First-principles data

| formula | symmetry | method | result |
|---|---|---|---|
| KCuTe2 | P2_1/c, no. 14 | HSE06 hybrid DFT | theoretical band gap 1.39 eV |
| Ba15PdHf16O48 | Imm2, no. 44 | DFT (PBEsol) | shear modulus 96 GPa; Young's modulus 242 GPa |